Formula & Space group & Case & expt. & Functional & Remark & Result \\
\hline
PbSnO₂ & P4/nmm, no. 129 & two-dimensional structure, 2 layers & - & PET-MAD-S 1.6+D3(BJ) (machine-learned potential) & - & cleavage energy 0.40 J/m² \\
rhombohedral Sb & R-3m & neutral Sb vacancy, 32-atom cell, from the pure elements & Sb (rhombohedral, R-3m): vacancy formation energy 1.4 eV & PBE & doubtful: it includes the strain energy of another functional's geometry & formation enthalpy 1.04 eV \\
Mg₃SSe₂ & P3m1, no. 156 & Sb_S, 1 in 4 & - & PBE & - & calculated maximum bandgap in the neighbourhood of the Fermi energy 1.365 eV; calculated energy separation between the highest filled and lowest empty states 0.000 eV \\
NiPd & - & (110) slab, about 8 Å thick ({100} on the underlying cubic axes), with Au for the outermost Ni & - & PBE & - & WF 5.12 eV \\
Be2Al3GaO8 & Pm & - & - & PBEsol & - & average electron effective mass 0.43 m₀ \\
SnBiSbSe₄ & R3m, no. 160 & neutral Se_Sb, 28-atom cell & - & revTPSS & - & calculated energy separation between the highest filled and lowest empty states 0.000 eV \\
MgBe₄SSe₄ & Imm2, no. 44 & Sb_S, 1 in 5 & - & r2SCAN & - & total magnetization of the cell 1 μB; largest atomic spin magnetic moment 0.174 μB \\
Ge2N2O & Cmc21 & neutral O vacancy, 30-atom cell & - & HSE06@PBE & - & calculated maximum bandgap in the neighbourhood of the Fermi energy 3.966 eV; calculated energy separation between the highest filled and lowest empty states 3.966 eV \\